Crystal	System	Functional	Remark	Effective formation energy (against the bulk, stoichiometric crystal at 300 °C) [eV]
single Si vacancy at the Si-terminated LuSi(110) surface (CrB type)	most stable bulk-truncated termination	PBEsol	not checked against measurements; uses lower magnetic states in which it wasn't relaxed	0.45